DFT results

TiO2 (Fd-3m), -2.4% biaxial strain in the (001) plane by PBE+U -> theoretical VBM–CBM gap 3.5 eV [experimental value: unstrained TiO2 (phase not stated): band gap = 3.05 eV (above 800 K)]
PbSiPAs (R3m, no. 160) by HSE06@PBE -> theoretical VBM–CBM gap 0.9 eV
K₂SbNbO₆ (Pmm2, no. 25) by HSE06@PBE -> theoretical VBM–CBM gap 2.5 eV
ZnSiN₂ (P3m1, no. 156) by GW (G₀W₀@LDA) -> theoretical VBM–CBM gap 2.0 eV